- DyLi3S3 [Pm], compare: mixture: RPBE (remark: 4f levels left out) GGA-RPBE atomic volume 20.47 Å^3/atom, formation energy computed using the RPBE functional -1.564 eV atom⁻¹
- Pt5Te2Cl8 [C2/m]: r2SCAN+D4 net magnetic moment μ 0.00 μB/atom
- H2SeO3 [P-1]: r2SCAN+D4 E_form -0.90 eV atom⁻¹ [experiment: H2SeO3 (orthorhombic, P212121): formation enthalpy -524 kJ/mol (298.15 K)]
- wurtz-kesterite SnZnLi2S4: HSE06 with spin-orbit coupling E_g,dir − E_g (HSE06+SOC) 0.00 eV, decrease in the HSE06 bandgap on including SOC 0.02 eV